Simulation summary

Crystal; Space group; Case; Method; Result
AuCu3Hg4; P4/mmm, #123; -; PBEsol; volume per atom 17 Å3/atom
Cr2MoRu; R-3m; -; HSE06; "mean density of states in a window of roughly ±0.4 eV centred on EF 0.960 states/eV per atom; Γ-point frequency of the computational cell's topmost phonon branch 249.9 cm-1"
Rb6Au2IBr3; C2, #5; -; r2SCAN; formation energy per atom -1.4 eV atom⁻¹
vacancy-ordered double perovskite Cs2HfBr6; Fm-3m; started as I4/m; LDA; calculated direct band gap 3.120 eV